Simulation summary

GaN(10-10), with one NH2 on each top Ga and one H on each top N, etch step *Ga + *NH2 + HF(g) + NH3(g) → *Ga-F + NH3(g) + NH3(g) (HF turning NH2 into NH3, with NH3 as the proton's relay), 0.99 nm² cell; r2SCAN+rVV10; d(Ga–F) of the new bond in the product 1.82 Å